Computed values

Within vdW-DF2, HfSeI2 in R3m (remark: doubtful: the cell is unstable against strain in DFT) is found to have a C11 of 19.99 GPa, a C12 of 38.99 GPa, a C13 of 8.50 GPa, a C33 of 15.21 GPa and a C44 of 8.19 GPa.